According to harmonic transition-state theory on r2SCAN+rVV10//rev-vdW-DF2, the elementary step Ru(1,3-cyclohexadiene)(CO)* → Ru(CO)* + 1,3-cyclohexadiene* over Ru(10-15) (chd: 1,3-cyclohexadiene) (remark: the same calculation in rev-vdW-DF2 missed its lab check on barriers; an adsorbate's ring lies on the surface, and has nearly left its metal) has a base-10 logarithm of the forward reaction rate constant in s⁻¹ at 200 °C of 5.9, a base-10 logarithm of the forward reaction rate constant in s⁻¹ at 300 °C of 7.3 and a base-10 logarithm of the forward reaction rate constant in s⁻¹ at 400 °C of 8.3. At the harmonic transition-state theory on rev-vdW-DF2 level, the reaction Ti(cyclo[CCHCHCHCH])(N(CH3)2)3* → Ti(N(CH3)2)3* + cyclo[CCHCHCHCH]* on Si/Ti-terminated C54-TiSi2(131) (axes a < b < c) (remark: this method missed its lab check on barriers; an adsorbate's ring lies on the surface, and has nearly left its metal; the barrier may be too low, as DFT didn't follow the whole path) shows a base-10 logarithm of the forward reaction rate constant in s⁻¹ at 200 °C of 8.1, a base-10 logarithm of the forward reaction rate constant in s⁻¹ at 300 °C of 9.1 and a base-10 logarithm of the forward reaction rate constant in s⁻¹ at 400 °C of 9.8. At the harmonic transition-state theory on r2SCAN+rVV10//rev-vdW-DF2 level, (CH₃)₃CNH₂* → (CH₃)₃CNH* + H* on Mo(110) already carrying 3.6 × 10¹⁴ N(CH₃)₂/cm² (surface cell area 1.12 nm²) (remark: the same calculation in rev-vdW-DF2 missed its lab check on clean surfaces' barriers; the layer rearranges into a higher form than its reference, and a lower one may exist; may be too fast, as any rise to the separated fragments isn't counted) shows a base-10 logarithm of the forward reaction rate constant in s⁻¹ at 200 °C of 6.6, a base-10 logarithm of the forward reaction rate constant in s⁻¹ at 300 °C of 7.7, a base-10 logarithm of the forward reaction rate constant in s⁻¹ at 400 °C of 8.5 and a log10(reaction probability per collision from the gas) at 300 °C, site blocking by the layer ignored of -7.9. According to harmonic transition-state theory on rev-vdW-DF2, scission of surface-bound Rh(CH₂CHCH₂)(CO) into surface-bound Rh(CH₂CHCH₂) and CO on Rh(100) (remark: this method missed its lab check on barriers) has a base-10 logarithm of the forward reaction rate constant in s⁻¹ at 200 °C of 10.0, a base-10 logarithm of the forward reaction rate constant in s⁻¹ at 300 °C of 10.4, a base-10 logarithm of the forward reaction rate constant in s⁻¹ at 400 °C of 10.7 and a log10 kb (s⁻¹ per site, unit coverages) at 300 °C of 10.4.